| Formula | Case | Functional | Remark | Share of the named motion in the band [%] |
|---|---|---|---|---|
| α-cristobalite SiO2(101) with 4.9 single silanols per nm² | band of the bend of OH bonded to Si (mixed with the Si-O stretch of OH bonded to Si; one mode per cell) at the reacting site after the step O-H* + Ir(MeCp)(chd) → O-Ir(chd)* + MeCpH (chd = 1,3-cyclohexadiene), 1.6 nm² cell | r²SCAN+rVV10 | the product may have lower forms | 55 |
| bare Ru(0001) | band of the bend of SiH bonded to three Ru (mixed with the antisymmetric stretch of H bonded to Ru and Si; the lower in wavenumber of 2 such; 2 modes per cell) at the reacting site before the step SiH3* → SiH2* + H* (earlier: SiH4 dissociates at its bond to H), 1.0 nm² cell | r²SCAN+rVV10 | other bonds also changed, which the equation doesn't show | 53 |
| NH2/H-terminated AlN(10-10) (one NH2 on each surface Al, one H on each surface N) | band of the rock of CH3 bonded to N (mixed with the rock of CH3 bonded to C; the lower in wavenumber of 2 such; 4 modes per cell) at the reacting site after the step N-H* + Hf(NEtMe)4 → N-Hf(NEtMe)3* + HNEtMe, 0.9 nm² cell | r²SCAN+rVV10 | noisy force constants; the product may have lower forms | 65 |
| clean Ir(111) | band of the skeletal bend at N bonded to two C and two Ir (mixed with the rock of CH3 bonded to N; the highest in wavenumber of 3 such; one mode per cell) at the reacting site before the step NMe2* + H* → HNMe2 (earlier: HNMe2 dissociates at a bond to H), 1.0 nm² cell | r²SCAN+rVV10 | - | 52 |